{"compound": "monoclinic As2Se3", "space_group": "P21/c, No. 14", "system": "Pd_As, Wyckoff position 4e, coordinated by 3 Se at 2.42 Å on average", "method": "r2SCAN+rVV10", "remark": "this charge state isn't settled", "net atomic charge of Pd from Bader analysis, defect charge state -1 [e]": 0.22}
{"compound": "α-PdCl2(110)", "system": "top Pd atom (originally bonded to 4 Cl) carrying 1 DME (DME = 1,2-dimethoxyethane), 1.55 nm² cell", "method": "r2SCAN+rVV10", "remark": "a state may be metastable", "Bader charge of the Pd atom [e]": 0.81, "summed ligand Bader charge [e]": 0.26, "outward shift of the Pd atom [angstrom]": 1.40, "shortest bond length between the Pd atom and the surface [angstrom]": 2.27, "number of remaining Pd–surface bonds": 2}
{"compound": "zinc-blende GeSi", "system": "Pd_Si", "method": "DFT (r2SCAN)", "net atomic charge of Pd from Bader analysis, defect charge state +1 [e]": -0.43}
{"compound": "GaAl7N8 (gallium aluminum nitride)", "space_group": "Cm, No. 8", "system": "Pd_i, ordered phase of the alloy", "method": "DFT (r2SCAN)", "net atomic charge of Pd from Bader analysis, defect charge state +4 [e]": 0.68, "net atomic charge of Pd from Bader analysis, defect charge state +3 [e]": 0.44, "net atomic charge of Pd from Bader analysis, defect charge state +2 [e]": 0.22, "net atomic charge of Pd from Bader analysis, defect charge state +1 [e]": -0.03, "net atomic charge of Pd from Bader analysis, defect charge state 0 [e]": -0.52, "net atomic charge of Pd from Bader analysis, defect charge state -1 [e]": -0.43}